Simulation summary

amorphous Ga-Zn oxide (Ga:Zn = 2:1), O atom (bonded to 4 Ga; 2.79 Å from the defect) at an O vacancy holding one H (charge +1; as H on metal; the missing O was bonded to 2 Ga and 1 Zn; nearest metals Ga at 1.7 Å, Zn at 3.0 Å, Ga at 3.0 Å, Ga at 3.2 Å and Ga at 3.5 Å) by r²SCAN (remark: not checked against measurements; a learned potential made the glass; includes a lasting rearrangement of the glass; without the cell's charged background, about 0.2 eV higher per unit of positive charge; with the core hole its sign may differ) => initial-state O 1s core-level binding energy shift relative to the O average in the defect-free film 0.12 eV, change in the atom's initial-state O 1s binding energy on introducing the defect -0.10 eV
low-density amorphous InGaZnO4 (4.75 g/cm³), O atom (bonded to 2 In and 1 Zn; to 2 In, 1 Ga and 1 Zn without the defect; 2.49 Å from the defect) at an O vacancy (charge +2; the missing O was bonded to 1 In and 3 Zn; nearest metals Zn at 2.0 Å, Zn at 2.5 Å, In at 2.5 Å, Zn at 2.9 Å and Zn at 3.2 Å) by r²SCAN (remark: not checked against measurements; a learned potential made the glass; without the cell's charged background, about 0.2 eV higher per unit of positive charge; with the core hole its sign may differ) => initial-state O 1s core-level binding energy shift relative to the O average in the defect-free film 0.06 eV, change in the atom's initial-state O 1s binding energy on introducing the defect -0.12 eV
amorphous In-Ga-O with In:Ga = 1:2, O atom (bonded to 1 In and 2 Ga; 2.60 Å from the defect) at an O vacancy (charge +2; the missing O was bonded to 3 Ga; nearest metals Ga at 2.0 Å, Ga at 2.1 Å, Ga at 2.2 Å, In at 3.2 Å and Ga at 3.7 Å) by r²SCAN (remark: not checked against measurements; a learned potential made the glass; includes a lasting rearrangement of the glass; without the cell's charged background, about 0.2 eV higher per unit of positive charge; with the core hole its sign may differ) => initial-state O 1s core-level binding energy shift relative to the O average in the defect-free film 0.21 eV, change in the atom's initial-state O 1s binding energy on introducing the defect 0.17 eV
amorphous Ga-Zn oxide (Ga:Zn = 1:5), O atom (of a hydroxyl; neighbours Zn at 2.04 Å (which has 4 O), Zn at 2.12 Å (5 O), Zn at 2.34 Å (4 O); H at 0.995 Å; 1.0 Å from the defect) at interstitial H (charge -1; as a hydroxyl; nearest metals Zn at 2.3 Å, Zn at 2.4 Å, Zn at 2.5 Å, Ga at 2.5 Å and Zn at 2.7 Å) by r²SCAN (remark: not checked against measurements; a learned potential made the glass; metals trap two of the electrons, and in HSE06 such forms are almost never as stable as charge +1; includes a lasting rearrangement of the glass; without the cell's charged background, about 0.2 eV higher per unit of positive charge; with the core hole its sign may differ) => initial-state O 1s core-level binding energy shift relative to the O average in the defect-free film 0.10 eV, change in the atom's initial-state O 1s binding energy on introducing the defect 0.03 eV